Computed values

Task: estimate the PBEsol result for TiRuNiAl [P4mm].
Answer: D(E) averaged from about 0.2 eV below to about 0.2 eV above E_F 0.382 states/eV per atom and mean Fermi velocity ⟨v_F⟩ 3.798 10⁵ m/s

Task: estimate the r2SCAN result for Ti2CuAl [Pmmm].
Answer: D(E) averaged from about 0.2 eV below to about 0.2 eV above E_F 0.874 states/eV per atom and mean Fermi velocity ⟨v_F⟩ 3.296 10⁵ m/s